beta-Ga2O3 in C2/m, Cl on O's site next to Li on Ga's site, charge +1, spin 1, on the Ga site with 4 O at a mean 1.84 Å and the O site with 3 Ga at a mean 1.91 Å, about Cs symmetry, nucleus: Cl with 1 Li at 2.24 Å and 2 Ga at 2.35 Å, part of the defect, 3.01 Å from the atom with the most spin / PBEsol on HSE06 geometries / ³⁵Cl NQCC 15.9 MHz / ∫(ρ↑ − ρ↓) dV over the atom's Voronoi cell 0.033 electrons
monoclinic ZrO2, complex of chlorine replacing oxygen and calcium replacing zirconium, charge -2, spin 1/2, on the O site with 3 Zr at a mean 2.09 Å, about C1 symmetry, nucleus: Cl with 2 Zr at 2.44 to 2.47 Å, 3 O at 2.62 to 2.78 Å and 1 Ca at 2.66 Å, part of the defect, 2.47 Å from the atom with the most spin / PBEsol on HSE06 geometries / ³⁵Cl NQCC -13.2 MHz / ∫(ρ↑ − ρ↓) dV over the atom's Voronoi cell 0.012 electrons